DFT results

At the MVS level, ThSi2-type YSi2 shows a density of states within about 0.2 eV of the Fermi level of 0.391 states/eV per atom.
At the PET-OMat-S (machine-learned potential) level, Zr5Mo (C2/m) (-1.2% biaxial strain in the (001) plane) shows an energy relative to the unstrained cell of 2.282 meV/atom and a mean in-plane stress, positive in tension of -1.421 GPa.
At the PBEsol level, B3NP2 (Imm2) (uniaxial strain ε = -1.5% along [010]) shows a computed smallest direct gap of 0.960 eV.
According to r2SCAN, Na2Pb2S3 (C2/m) (uniaxial strain ε = +1.5% along [001]) has a longest distance from S to its first shell of neighbours of 3.058 Å and a mean transverse strain of -0.349 %.
At the PET-MAD-S 1.6 (machine-learned potential) level, Y3Sc2Ga2N7 (R-3m) shows a bulk modulus of 178 GPa.
At the PBEsol level, Ti2PdSb3 (P-4m2) (in the Hf2PdSb3 lattice) shows a lowest optical phonon at the zone centre (negative if imaginary) of 43.39 cm⁻¹.
According to PBEsol, thiogallate-type CdAl2Se4 (remark: without LO-TO splitting) has a highest zone-center phonon of 371 cm⁻¹.
According to HSE06, ordered Cs0.5K0.5NaSe (P4mm) (in the CsKNa2S2 lattice) has a computed smallest direct gap of 3.308 eV.
According to PET-MAD-S 1.6 (machine-learned potential), Ca2PF (Pmmn) has a mean lattice thermal conductivity at 300 K of 5.549 W/(m K) and a mean lattice thermal conductivity at 300 K with a single isotope of each element of 5.598 W/(m K).
At the HISS+SOC level, Cu2CdGeS2Se2 (C2) shows an electron effective mass of 0.16 electron masses.
At the PBEsol level, LiInSSe (I2_12_12_1) (+3% [100] uniaxial strain, lateral dimensions fixed) (remark: without LO-TO splitting) shows a highest zone-center phonon of 338 cm⁻¹.
At the r2SCAN level, CdBeSSe (Pmn2_1) (ε_biax = +1.6% in the (001) plane) shows a volume of 21.3 Å³ per atom.